DFT results

detailed balance with unit sticking on optB88-vdW//rev-vdW-DF2 predicts that CoCl2 surface species on a CoSi2(111) slab with silicon termination (remark: the same calculation in rev-vdW-DF2 missed its lab check on binding energies) has a log10 of the desorption rate constant in s⁻¹ (200 °C) of -17.6, a log10 of the desorption rate constant in s⁻¹ (300 °C) of -11.5 and a log10 of the desorption rate constant in s⁻¹ (400 °C) of -7.3.
detailed balance with unit sticking on optB88-vdW//rev-vdW-DF2 predicts that Si(CH3)3(N(C(CH3)(NCH(CH3)2))(CH(CH3)2)) adsorbed on Co(0001) (remark: the same calculation in rev-vdW-DF2 missed its lab check on binding energies) has a log10 of the desorption rate constant in s⁻¹ (200 °C) of 5.8, a log10 of the desorption rate constant in s⁻¹ (300 °C) of 8.0 and a log10 of the desorption rate constant in s⁻¹ (400 °C) of 9.4.
detailed balance with unit sticking on rev-vdW-DF2 predicts that Al(C2H5)2I adsorbed on Al/Sc-terminated Al3Sc(111) (remark: this method missed its lab check on binding energies; an adsorbate has partly split; some starts fell apart, so it may be short-lived) has a log10 of the desorption rate constant in s⁻¹ (200 °C) of -2.8, a log10 of the desorption rate constant in s⁻¹ (300 °C) of 0.8 and a log10 of the desorption rate constant in s⁻¹ (400 °C) of 3.3.
detailed balance with unit sticking on r2SCAN+rVV10//rev-vdW-DF2 predicts that tmeda adsorbed on Ni-terminated δ-Ni2Si(100) (axes b < a < c) (tmeda: tetramethylethylenediamine) (remark: the same calculation in rev-vdW-DF2 missed its lab check on binding energies) has a log10 of the desorption rate constant in s⁻¹ (200 °C) of -9.2, a log10 of the desorption rate constant in s⁻¹ (300 °C) of -4.2 and a log10 of the desorption rate constant in s⁻¹ (400 °C) of -0.8.
detailed balance with unit sticking on r2SCAN+rVV10//rev-vdW-DF2 gives CH3CHCH2/Ru(10-11) (remark: the same calculation in rev-vdW-DF2 missed its lab check on binding energies) a log10 of the desorption rate constant in s⁻¹ (200 °C) of -2.9, a log10 of the desorption rate constant in s⁻¹ (300 °C) of 0.7 and a log10 of the desorption rate constant in s⁻¹ (400 °C) of 3.1.
detailed balance with unit sticking on r2SCAN+rVV10//rev-vdW-DF2 predicts that Rh(Me-amd)(CO)2 adsorbed on Al/Rh-terminated RhAl(110) (Me-amd: N,N'-dimethylacetamidinate) (remark: the same calculation in rev-vdW-DF2 missed its lab check on binding energies) has a log10 of the desorption rate constant in s⁻¹ (200 °C) of -15.7, a log10 of the desorption rate constant in s⁻¹ (300 °C) of -9.5 and a log10 of the desorption rate constant in s⁻¹ (400 °C) of -5.1.
detailed balance with unit sticking on r2SCAN+rVV10//rev-vdW-DF2 predicts that HF on Si-terminated C54-TiSi2(111) (remark: the same calculation in rev-vdW-DF2 missed its lab check on binding energies) has a log10 of the desorption rate constant in s⁻¹ (200 °C) of 11.7, a log10 of the desorption rate constant in s⁻¹ (300 °C) of 11.9 and a log10 of the desorption rate constant in s⁻¹ (400 °C) of 12.1.
detailed balance with unit sticking on RPBE//rev-vdW-DF2 gives AlH2I adsorbed on Al/Ni-terminated NiAl(110) (remark: the same calculation in rev-vdW-DF2 missed its lab check on binding energies) a log10 of the desorption rate constant in s⁻¹ (200 °C) of 2.5, a log10 of the desorption rate constant in s⁻¹ (300 °C) of 5.1 and a log10 of the desorption rate constant in s⁻¹ (400 °C) of 6.8.
detailed balance with unit sticking on r2SCAN+rVV10//rev-vdW-DF2 gives CoH(PF3)4 adsorbed on Al/Co-terminated CoAl(110) (remark: the same calculation in rev-vdW-DF2 missed its lab check on binding energies; the slab's lower magnetic state isn't used) a log10 of the desorption rate constant in s⁻¹ (200 °C) of 11.6, a log10 of the desorption rate constant in s⁻¹ (300 °C) of 12.6 and a log10 of the desorption rate constant in s⁻¹ (400 °C) of 13.2.
detailed balance with unit sticking on rev-vdW-DF2 gives NO adsorbed on Mo(111) (remark: this method missed its lab check on binding energies) a log10 of the desorption rate constant in s⁻¹ (200 °C) of -20.4, a log10 of the desorption rate constant in s⁻¹ (300 °C) of -13.9 and a log10 of the desorption rate constant in s⁻¹ (400 °C) of -9.3.
detailed balance with unit sticking on optB88-vdW//rev-vdW-DF2 gives Al(iPr-amd)(C2H5)2 adsorbed on Al-terminated θ-CuAl2(001) (iPr-amd: N,N'-diisopropylacetamidinate) (remark: the same calculation in rev-vdW-DF2 missed its lab check on binding energies) a log10 of the desorption rate constant in s⁻¹ (200 °C) of 9.9, a log10 of the desorption rate constant in s⁻¹ (300 °C) of 12.0 and a log10 of the desorption rate constant in s⁻¹ (400 °C) of 13.5.
detailed balance with unit sticking on RPBE//rev-vdW-DF2 predicts that NHNH/W(110) (remark: the same calculation in rev-vdW-DF2 missed its lab check on binding energies) has a log10 of the desorption rate constant in s⁻¹ (200 °C) of -13.2, a log10 of the desorption rate constant in s⁻¹ (300 °C) of -7.9 and a log10 of the desorption rate constant in s⁻¹ (400 °C) of -4.2.
detailed balance with unit sticking on rev-vdW-DF2 gives AlH(CH3)2 surface species on an Al3Ta(110) slab with aluminum termination (remark: this method missed its lab check on binding energies) a log10 of the desorption rate constant in s⁻¹ (200 °C) of 1.0, a log10 of the desorption rate constant in s⁻¹ (300 °C) of 4.0 and a log10 of the desorption rate constant in s⁻¹ (400 °C) of 6.0.
detailed balance with unit sticking on rev-vdW-DF2 gives CH3OH surface species on a NbSi2(10-12) slab with silicon termination (remark: this method missed its lab check on binding energies) a log10 of the desorption rate constant in s⁻¹ (200 °C) of 10.4, a log10 of the desorption rate constant in s⁻¹ (300 °C) of 11.3 and a log10 of the desorption rate constant in s⁻¹ (400 °C) of 12.0.
detailed balance with unit sticking on optB88-vdW//rev-vdW-DF2 predicts that C2H4 adsorbed on Mo/Si-terminated tetragonal MoSi2(110) (remark: the same calculation in rev-vdW-DF2 missed its lab check on binding energies) has a log10 of the desorption rate constant in s⁻¹ (200 °C) of 5.4, a log10 of the desorption rate constant in s⁻¹ (300 °C) of 7.5 and a log10 of the desorption rate constant in s⁻¹ (400 °C) of 9.0.
detailed balance with unit sticking on r2SCAN+rVV10//rev-vdW-DF2 predicts that SiCl3CH3/t-WSi2(112) (Si-terminated) (remark: the same calculation in rev-vdW-DF2 missed its lab check on binding energies) has a log10 of the desorption rate constant in s⁻¹ (200 °C) of 11.8, a log10 of the desorption rate constant in s⁻¹ (300 °C) of 12.5 and a log10 of the desorption rate constant in s⁻¹ (400 °C) of 12.9.
detailed balance with unit sticking on optB88-vdW//rev-vdW-DF2 gives CH3/Pt(111) (remark: the same calculation in rev-vdW-DF2 missed its lab check on binding energies) a log10 of the desorption rate constant in s⁻¹ (200 °C) of -6.9, a log10 of the desorption rate constant in s⁻¹ (300 °C) of -3.0 and a log10 of the desorption rate constant in s⁻¹ (400 °C) of -0.3.
detailed balance with unit sticking on rev-vdW-DF2 predicts that Al(CH3CH(CH2)CH3)2(EtCp) adsorbed on Al/Ir-terminated IrAl(110) (remark: this method missed its lab check on binding energies) has a log10 of the desorption rate constant in s⁻¹ (200 °C) of -14.2, a log10 of the desorption rate constant in s⁻¹ (300 °C) of -7.9 and a log10 of the desorption rate constant in s⁻¹ (400 °C) of -3.5.
detailed balance with unit sticking on rev-vdW-DF2 gives the CH2NH adsorbate on a Sc/Si-terminated ScSi(010) slab (bulk axes c < a < b) (remark: this method missed its lab check on binding energies) a log10 of the desorption rate constant in s⁻¹ (200 °C) of -1.7, a log10 of the desorption rate constant in s⁻¹ (300 °C) of 1.5 and a log10 of the desorption rate constant in s⁻¹ (400 °C) of 3.7.
detailed balance with unit sticking on rev-vdW-DF2 predicts that SiH4/PtSi(011), Si-terminated, axes b < a < c (remark: this method missed its lab check on binding energies) has a log10 of the desorption rate constant in s⁻¹ (200 °C) of 11.7, a log10 of the desorption rate constant in s⁻¹ (300 °C) of 12.0 and a log10 of the desorption rate constant in s⁻¹ (400 °C) of 12.1.
detailed balance with unit sticking on rev-vdW-DF2 predicts that SiCl3OC(CH3)(CHC(CH3)(O)) adsorbed on Co/Si-terminated CoSi(100) (remark: this method missed its lab check on binding energies; a lower, chelated state may have been missed) has a log10 of the desorption rate constant in s⁻¹ (200 °C) of -3.1, a log10 of the desorption rate constant in s⁻¹ (300 °C) of 0.9 and a log10 of the desorption rate constant in s⁻¹ (400 °C) of 3.6.
detailed balance with unit sticking on rev-vdW-DF2 gives CHCOH/Rh(211) (remark: this method missed its lab check on binding energies) a log10 of the desorption rate constant in s⁻¹ (200 °C) of -21.6, a log10 of the desorption rate constant in s⁻¹ (300 °C) of -14.7 and a log10 of the desorption rate constant in s⁻¹ (400 °C) of -9.8.
detailed balance with unit sticking on optB88-vdW//rev-vdW-DF2 predicts that SiH2F2 adsorbed on Si-terminated TaSi2(10-12) (remark: the same calculation in rev-vdW-DF2 missed its lab check on binding energies) has a log10 of the desorption rate constant in s⁻¹ (200 °C) of 10.3, a log10 of the desorption rate constant in s⁻¹ (300 °C) of 11.4 and a log10 of the desorption rate constant in s⁻¹ (400 °C) of 12.2.
detailed balance with unit sticking on rev-vdW-DF2 gives Al(Me-amd)(CH3)2 adsorbed on Al-terminated RuAl(100) (Me-amd: N,N'-dimethylacetamidinate) (remark: this method missed its lab check on binding energies) a log10 of the desorption rate constant in s⁻¹ (200 °C) of 3.2, a log10 of the desorption rate constant in s⁻¹ (300 °C) of 6.6 and a log10 of the desorption rate constant in s⁻¹ (400 °C) of 9.0.